* tetragonal O6Rh2Te [P42/mnm]: Boltzmann equation in the hybrid HSE06 share of the lattice thermal conductivity that is tunnelling between modes at 300 K by the Boltzmann equation in HSE06 1.49 %, ratio of the best direction's lattice thermal conductivity to the worst's at 300 K by the Boltzmann equation in HSE06 1.82, lattice thermal conductivity in its worst direction at 300 K by the Boltzmann equation in HSE06 24.23 W/(m K), mean width of the phonons, as a share of their frequency, at 300 K by the Boltzmann equation in HSE06 0.65 %, mean lattice thermal conductivity in HSE06 at 300 K 30.9 W/(m K)
* X2-O5Sc2Si: Boltzmann equation in the hybrid HSE06 share of the lattice thermal conductivity that is tunnelling between modes at 300 K by the Boltzmann equation in HSE06 28.59 %, ratio of the lattice thermal conductivity in HSE06 at 300 K in the best direction to that in the worst 1.2, lattice thermal conductivity in HSE06 at 300 K in the worst direction 2.85 W/(m K), mean width of the phonons, as a share of their frequency, in HSE06 at 300 K 3.1 %, mean lattice thermal conductivity at 300 K by the Boltzmann equation in HSE06 3.09 W/(m K); vs expt.: thermal conductivity = 7.5 W/(m K) (monoclinic C2/c, single crystal, 303 K, undoped)
* rhombohedral Bi2CuFeO6 [R3]: Boltzmann equation in the hybrid HSE06 share of the lattice thermal conductivity that is tunnelling between modes at 300 K by the Boltzmann equation in HSE06 15.78 %, mean width of the phonons, as a share of their frequency, at 300 K by the Boltzmann equation in HSE06 4.50 %
* stannite BeCu2S4Sn: Boltzmann equation in the hybrid HSE06 share of the lattice thermal conductivity that is tunnelling between modes at 300 K by the Boltzmann equation in HSE06 2.00 %, ratio of the best direction's lattice thermal conductivity to the worst's at 300 K by the Boltzmann equation in HSE06 1.07, lattice thermal conductivity in its worst direction at 300 K by the Boltzmann equation in HSE06 6.75 W/(m K), mean width of the phonons, as a share of their frequency, in HSE06 at 300 K 2.2 %, mean lattice thermal conductivity in HSE06 at 300 K 7.05 W/(m K)
* SrHfO3 [Pnma]: Boltzmann equation in the hybrid HSE06 share of the lattice thermal conductivity that is tunnelling between modes at 300 K by the Boltzmann equation in HSE06 11.97 %, ratio of the lattice thermal conductivity in HSE06 at 300 K in the best direction to that in the worst 1, lattice thermal conductivity in HSE06 at 300 K in the worst direction 4.33 W/(m K), mean width of the phonons, as a share of their frequency, in HSE06 at 300 K 2.8 %, mean lattice thermal conductivity at 300 K by the Boltzmann equation in HSE06 4.42 W/(m K); vs expt.: thermal conductivity = 5.2 W/(m K) (orthorhombic perovskite, ceramic, 298 K, corrected to 100% density)
* tetragonal PdPtS2 [P42/m]: Boltzmann equation in the hybrid HSE06 share of the lattice thermal conductivity that is tunnelling between modes at 300 K by the Boltzmann equation in HSE06 0.00 %, ratio of the best direction's lattice thermal conductivity to the worst's at 300 K by the Boltzmann equation in HSE06 1.06, lattice thermal conductivity in its worst direction at 300 K by the Boltzmann equation in HSE06 30.28 W/(m K), mean width of the phonons, as a share of their frequency, at 300 K by the Boltzmann equation in HSE06 0.20 %, mean lattice thermal conductivity in HSE06 at 300 K 30.9 W/(m K)
* monoclinic Mg4S6Si [Cc]: Boltzmann equation in the hybrid HSE06 share of the lattice thermal conductivity that is tunnelling between modes at 300 K by the Boltzmann equation in HSE06 26.35 %, ratio of the lattice thermal conductivity in HSE06 at 300 K in the best direction to that in the worst 1.2, lattice thermal conductivity in HSE06 at 300 K in the worst direction 1.24 W/(m K), mean width of the phonons, as a share of their frequency, in HSE06 at 300 K 2.9 %, mean lattice thermal conductivity at 300 K by the Boltzmann equation in HSE06 1.35 W/(m K)
* PrVO4 [I41/a]: Boltzmann equation in the hybrid HSE06 share of the lattice thermal conductivity that is tunnelling between modes at 300 K by the Boltzmann equation in HSE06 5.65 %, ratio of the best direction's lattice thermal conductivity to the worst's at 300 K by the Boltzmann equation in HSE06 1.35, lattice thermal conductivity in its worst direction at 300 K by the Boltzmann equation in HSE06 4.62 W/(m K), mean width of the phonons, as a share of their frequency, in HSE06 at 300 K 1.8 %, mean lattice thermal conductivity in HSE06 at 300 K 5.7 W/(m K)